Ti$_{3}$Rh$_{5}$ in Cmmm / DFT-r2SCAN / reflectance (450 nm): 60 % / reflectance (550 nm): 56 % / reflectance (633 nm): 56 % / reflectance (650 nm): 57 %
Ru2Sn3 in P-4c2 / DFT-r2SCAN / reflectance (450 nm): 47 % / reflectance (550 nm): 49 % / reflectance (633 nm): 49 % / reflectance (650 nm): 49 %
Nb4AuC2Se in P-6m2 / DFT-r2SCAN / reflectance (450 nm): 50 % / reflectance (550 nm): 51 % / reflectance (633 nm): 53 % / reflectance (650 nm): 54 %
Sr$_{2}$Pd$_{3}$SnGe$_{4}$ in P$\bar{4}$m2 / DFT-r2SCAN / reflectance (450 nm): 45 % / reflectance (550 nm): 52 % / reflectance (633 nm): 58 % / reflectance (650 nm): 58 %
Ba$_{4}$Nb$_{4}$O$_{11}$ in P4/mmm / DFT-r2SCAN / reflectance (450 nm): 16 % / reflectance (550 nm): 29 % / reflectance (633 nm): 46 % / reflectance (650 nm): 51 %
IrCu$_{3}$Zn$_{4}$ in Pmma / DFT-r2SCAN / reflectance (450 nm): 54 % / reflectance (550 nm): 63 % / reflectance (633 nm): 69 % / reflectance (650 nm): 70 %
CaPt$_{2}$Al$_{2}$ in I4/mmm / DFT-r2SCAN / reflectance (450 nm): 57 % / reflectance (550 nm): 73 % / reflectance (633 nm): 75 % / reflectance (650 nm): 74 %
PaSc$_{3}$Tc$_{3}$ in R3m / DFT-r2SCAN / reflectance (450 nm): 56 % / reflectance (550 nm): 55 % / reflectance (633 nm): 56 % / reflectance (650 nm): 56 %
Pt$_{2}$AlSn$_{4}$ in R$\bar{3}$m / DFT-r2SCAN / reflectance (450 nm): 66 % / reflectance (550 nm): 64 % / reflectance (633 nm): 61 % / reflectance (650 nm): 61 %
Cu$_{2}$Hg$_{2}$SF$_{6}$ in Fd$\bar{3}$m / DFT-r2SCAN / reflectance (450 nm): 9 % / reflectance (550 nm): 7 % / reflectance (633 nm): 9 % / reflectance (650 nm): 9 %
Y2MgC in P63/mmc / DFT-r2SCAN / reflectance (450 nm): 35 % / reflectance (550 nm): 45 % / reflectance (633 nm): 50 % / reflectance (650 nm): 50 %
Y4PtAu3 in Pmm2 / DFT-r2SCAN / reflectance (450 nm): 42 % / reflectance (550 nm): 54 % / reflectance (633 nm): 61 % / reflectance (650 nm): 62 %
Hf$_{2}$FeAl in P4/mmm / DFT-r2SCAN / reflectance (450 nm): 54 % / reflectance (550 nm): 52 % / reflectance (633 nm): 53 % / reflectance (650 nm): 52 %
YPt$_{2}$CuSi$_{2}$ in P$\bar{3}$m1 / DFT-r2SCAN / reflectance (450 nm): 32 % / reflectance (550 nm): 54 % / reflectance (633 nm): 67 % / reflectance (650 nm): 68 %
BaNi2Ga in R-3m / DFT-r2SCAN / reflectance (450 nm): 51 % / reflectance (550 nm): 48 % / reflectance (633 nm): 50 % / reflectance (650 nm): 50 %
CaScB$_{4}$ in P6/mmm / DFT-r2SCAN / reflectance (450 nm): 35 % / reflectance (550 nm): 39 % / reflectance (633 nm): 32 % / reflectance (650 nm): 31 %